Computed values

compound; symmetry; case; functional; remark; atomic volume [Å^3/atom]
1T-hafnium(IV) sulfide; -; -; PET-OMat-S+D3(BJ) (machine-learned potential); -; 21
W3Mo5N8; Cm; +1% biaxial strain in the (001) plane; GGA-PBE; -; 10
hexagonal MoRu9; #187; -0.5% biaxial strain in the (0001) plane; GFN1-xTB (tight binding); -; 14
tetragonal Ba2SnPbO6; #123; at 5 GPa; GGA-PBEsol; -; 14
monoclinic WMoS2Se2; #6; -; r2SCAN+D3(BJ); -; 19
monoclinic In2Ga2AsSb3; #8; +0.5% biaxial strain in the (001) plane; GGA-PBEsol; -; 30
Ca2TiNbSe6; P-3m1; -; PET-OMAD-S (machine-learned potential); -; 24
rhombohedral Ag6AsPS6; #146; -1.2% uniaxial strain along [0001]; r²SCAN; -; 21
cubic PbNbO3; #221; -; PET-OMAD-S (machine-learned potential); -; 13
monoclinic Ti4PtSi3; #6; +3% uniaxial strain along [001]; SevenNet-l3i5 (machine-learned potential); -; 16
rhombohedral Hf2CN; #166; -; SevenNet-l3i5 (machine-learned potential); -; 12
trigonal Ba3P2As4I4; #156; -; AM05; doubtful: it relaxed to a cell whose proportions differ from the given one's by over 8%; 35